DFT results

PBEsol+D3(BJ) predicts that t-tellurium (+1% (0001) biaxial strain) has a lowest zone-center optical phonon frequency (negative if imaginary) of 80.93 1/cm.
vdW-DF-cx gives MgGeN2 in R3m (+1.5% biaxial strain in the (0001) plane) a lowest zone-center optical phonon frequency (negative if imaginary) of 150.8 1/cm.
r²SCAN+rVV10 gives CaSe2 in I4/mmm, No. 139 a lowest zone-center optical phonon frequency (negative if imaginary) of 24.08 1/cm.
PET-OMAD-S (machine-learned potential) predicts that AsGa3NP in P3m1, No. 156 has a lowest zone-center optical phonon frequency (negative if imaginary) of 55.33 1/cm.
PBE+D3(BJ) gives α-SnO in P4/nmm a lowest zone-center optical phonon frequency (negative if imaginary) of 111.2 1/cm.
PET-MAD-S 1.6 (machine-learned potential) predicts that Ge7Pb in Amm2, No. 38 has a lowest zone-center optical phonon frequency (negative if imaginary) of 32.08 1/cm.
PET-OMat-S (machine-learned potential) gives hexagonal close-packed iridium (at 20 gigapascals) a lowest zone-center optical phonon frequency (negative if imaginary) of 125.1 1/cm.
DFT (PBE) predicts that Ga4NP3 in P-4m2, No. 115 (sheared by +6.75% between the [100] and [001] axes) has a lowest zone-center optical phonon frequency (negative if imaginary) of 83.01 1/cm.
MACE-MPA-0 (machine-learned potential) gives scheelite-type KTcO4 in I41/a (at 6 GPa) a lowest zone-center optical phonon frequency (negative if imaginary) of 78.59 1/cm.
DFT (PBEsol) predicts that willemite-II silicon nitride has a lowest zone-center optical phonon frequency (negative if imaginary) of 273.0 1/cm, an ε_∞ (isotropic average) of 4.732, a directionally averaged long-wavelength refractive index of 2.175 and a birefringence Δn (n_e − n_o) of 0.000. In experiments on Si3N4 (phase not stated), the electronic permittivity is 4 and the refractive index is 2 (at 500 nm).
r2SCAN meta-GGA gives Bi2CaMg2 in P-3m1, No. 164 (+0.5% (0001) biaxial strain) a lowest zone-center optical phonon frequency (negative if imaginary) of 58.19 1/cm.
PET-OMAD-S (machine-learned potential) gives GePt6Si2 in P-6, No. 174 a lowest zone-center optical phonon frequency (negative if imaginary) of 25.65 1/cm.
DFT-LDA predicts that wurtzite aluminum antimonide (-1.5% (10-10) biaxial strain) has a lowest zone-center optical phonon frequency (negative if imaginary) of 44.04 1/cm.
r2SCAN meta-GGA gives Ge5Si in Imm2 (+1.5% biaxial strain in the (001) plane, other dimensions held) a lowest zone-center optical phonon frequency (negative if imaginary) of 87.03 1/cm.
MACE-MPA-0 (machine-learned potential) predicts that CdO2SeTi in P4/mmm, No. 123 has a lowest zone-center optical phonon frequency (negative if imaginary) of -238.4 1/cm.
DFT (PBEsol) gives Al2GaN3 in Cmc21, No. 36 (-2.4% (001) biaxial strain) a lowest zone-center optical phonon frequency (negative if imaginary) of 132.0 1/cm and an ε_∞ (isotropic average) of 4.896.
DFT (PBE) predicts that CoAl3 in P4/mmm (+2.4% uniaxial strain along [100], other dimensions held) has a lowest zone-center optical phonon frequency (negative if imaginary) of 78.79 1/cm.
DFT (PBE) gives Pb3MgNb2O9 (lead magnesium niobate) in P-3m1, No. 164 a lowest zone-center optical phonon frequency (negative if imaginary) of -100.5 1/cm.
PBEsol+D3 predicts that SrMgSe2 in R-3m (+0.75% biaxial strain in the (0001) plane) has a lowest zone-center optical phonon frequency (negative if imaginary) of 119.8 1/cm.
EAM (force field) predicts that MoW in Cmme, No. 67 (+1% (010) biaxial strain) has a lowest zone-center optical phonon frequency (negative if imaginary) of 96.85 1/cm.
PET-OMat-S (machine-learned potential) predicts that CoPt3Si4 in Pm has a lowest zone-center optical phonon frequency (negative if imaginary) of 50.93 1/cm.
DFT (PBEsol) gives γ-triphosphorus pentanitride (uniaxial strain ε = -1.2% along [001]) a lowest zone-center optical phonon frequency (negative if imaginary) of 257.3 1/cm, an ε_∞ (isotropic average) of 5.372 and a directionally averaged long-wavelength refractive index of 2.318.
r²SCAN+D3(BJ)-ATM predicts that 1T-hafnium disulfide in P-3m1, No. 164 has a lowest zone-center optical phonon frequency (negative if imaginary) of 157.4 1/cm.
DFT (PBEsol) predicts that CaHfO2S in P4/mmm, No. 123 has a lowest zone-center optical phonon frequency (negative if imaginary) of -208.1 1/cm.